1. monoclinic hafnium oxide, (Lu_{Hf}–Nb_{Hf}) defect complex, charge -1, spin 1/2, about C1 symmetry, nucleus: Lu with 7 O at 2.15 to 2.34 Å, part of the defect, 3.29 Å from the atom with the most spin: PBEsol on HSE06 geometries (remark: the isotropic part lacks core polarization) isotropic ¹⁷⁵Lu hyperfine coupling a 14.7 MHz, anisotropic ¹⁷⁵Lu hyperfine constant b (A∥ = a + 2b) 0.85 MHz